Computed values

* amorphous Ga2O3, O atom (neighbours Ga at 1.82 Å (which has 3 O), Ga at 1.87 Å (4 O), Ga at 1.99 Å (5 O); 3.69 Å from the defect) at interstitial H (charge 0; as a hydroxyl; nearest metals Ga at 2.2 Å, Ga at 2.6 Å, Ga at 2.7 Å, Ga at 2.7 Å and Ga at 2.7 Å): DFT-r2SCAN (remark: not checked against measurements; a learned potential made the glass; this form is never the stable one in HSE06) contact hyperfine parameter for O-17 -65.8 MHz, smallest-magnitude principal value of the ¹⁷O hyperfine tensor -54.8 MHz, ¹⁷O HFC tensor principal value of intermediate magnitude -55.2 MHz, largest-magnitude principal component of the oxygen-17 hyperfine interaction -87.3 MHz
* amorphous In-Ga-Zn-O (In:Ga:Zn = 1:3:6), O atom (neighbours Ga at 1.78 Å (which has 3 O), Zn at 1.90 Å (4 O), Zn at 1.97 Å (5 O); 2.91 Å from the defect) at an O vacancy (charge +1; the missing O was bonded to 1 Ga and 3 Zn; nearest metals Ga at 1.8 Å, Zn at 1.9 Å, Zn at 2.1 Å, Zn at 2.6 Å and Zn at 3.3 Å): HSE06 on r2SCAN geometries (remark: not checked against measurements; a learned potential made the glass; this form is never the stable one in HSE06) contact hyperfine parameter for O-17 -35.7 MHz, smallest-magnitude principal value of the ¹⁷O hyperfine tensor -19.9 MHz, ¹⁷O HFC tensor principal value of intermediate magnitude -20.2 MHz, largest-magnitude principal component of the oxygen-17 hyperfine interaction -67.1 MHz
* InGaZnO₄ (amorphous, low density, 5.53 g/cm³), O atom (neighbours Zn at 1.87 Å (which has 4 O), Zn at 1.89 Å (4 O), In at 2.12 Å (5 O); 2.62 Å from the defect) at interstitial H (charge 0; as H on metal; nearest metals Zn at 1.7 Å, In at 2.4 Å, Zn at 2.7 Å, Zn at 3.0 Å and Zn at 3.8 Å): DFT-r2SCAN (remark: a learned potential made the glass; the structure isn't a minimum in HSE06; this form is never the stable one in HSE06) contact hyperfine parameter for O-17 -26.9 MHz, smallest-magnitude principal value of the ¹⁷O hyperfine tensor -2.3 MHz, ¹⁷O HFC tensor principal value of intermediate magnitude -2.6 MHz, largest-magnitude principal component of the oxygen-17 hyperfine interaction -75.9 MHz
* non-crystalline Ga-Zn oxide of metal composition Ga:Zn = 5:1, O atom (neighbours Ga at 1.78 Å (which has 3 O), Ga at 1.90 Å (5 O), Ga at 2.00 Å (5 O); 3.18 Å from the defect) at an O vacancy (charge +1; the missing O was bonded to 2 Ga and 1 Zn; nearest metals Ga at 1.9 Å, Ga at 1.9 Å, Zn at 2.6 Å, Ga at 3.1 Å and Ga at 3.3 Å): DFT-r2SCAN (remark: not checked against measurements; a learned potential made the glass; this form is never the stable one in HSE06) contact hyperfine parameter for O-17 -27.3 MHz, smallest-magnitude principal value of the ¹⁷O hyperfine tensor -14.1 MHz, ¹⁷O HFC tensor principal value of intermediate magnitude -14.6 MHz, largest-magnitude principal component of the oxygen-17 hyperfine interaction -53.2 MHz
* amorphous In-Ga-Zn-O (In:Ga:Zn = 1:3:2), O atom (neighbours Ga at 1.90 Å (which has 4 O), Zn at 2.07 Å (3 O), In at 2.08 Å (6 O), In at 2.42 Å (5 O); 3.24 Å from the defect) at an O vacancy (charge +1; the missing O was bonded to 2 In, 1 Ga and 1 Zn; nearest metals In at 2.1 Å, Zn at 2.2 Å, In at 2.4 Å, Ga at 3.0 Å and Zn at 3.1 Å): DFT-r2SCAN (remark: not checked against measurements; a learned potential made the glass; this form is never the stable one in HSE06) contact hyperfine parameter for O-17 -86.0 MHz, smallest-magnitude principal value of the ¹⁷O hyperfine tensor -76.0 MHz, ¹⁷O HFC tensor principal value of intermediate magnitude -77.0 MHz, largest-magnitude principal component of the oxygen-17 hyperfine interaction -104 MHz
* non-crystalline In-Ga oxide of metal composition In:Ga = 1:1, O atom (neighbours In at 2.09 Å (which has 5 O), In at 2.12 Å (5 O), In at 2.14 Å (6 O); 2.78 Å from the defect) at an O vacancy holding two H (charge +1; as H2; the missing O was bonded to 3 Ga; nearest metals Ga at 1.8 Å, Ga at 2.2 Å, Ga at 2.3 Å, Ga at 3.3 Å and In at 3.4 Å): DFT-r2SCAN (remark: not checked against measurements; a learned potential made the glass; it may ionize in a larger cell; this form is never the stable one in HSE06) contact hyperfine parameter for O-17 -56.6 MHz, smallest-magnitude principal value of the ¹⁷O hyperfine tensor -51.2 MHz, ¹⁷O HFC tensor principal value of intermediate magnitude -51.3 MHz, largest-magnitude principal component of the oxygen-17 hyperfine interaction -67.2 MHz
* amorphous In-Ga-Zn-O (In:Ga:Zn = 2:1:3), O atom (neighbours Ga at 1.91 Å (which has 3 O), Zn at 1.95 Å (4 O), Ga at 1.96 Å (5 O), Zn at 2.04 Å (4 O); 2.73 Å from the defect) at an O vacancy (charge +1; the missing O was bonded to 1 In, 1 Ga and 1 Zn; nearest metals Ga at 2.0 Å, Zn at 2.2 Å, In at 2.3 Å, In at 2.9 Å and Zn at 3.2 Å): LAK on r2SCAN geometries (remark: not checked against measurements; a learned potential made the glass; this form is never the stable one in HSE06) contact hyperfine parameter for O-17 -45.8 MHz, smallest-magnitude principal value of the ¹⁷O hyperfine tensor -36.9 MHz, ¹⁷O HFC tensor principal value of intermediate magnitude -37.0 MHz, largest-magnitude principal component of the oxygen-17 hyperfine interaction -63.5 MHz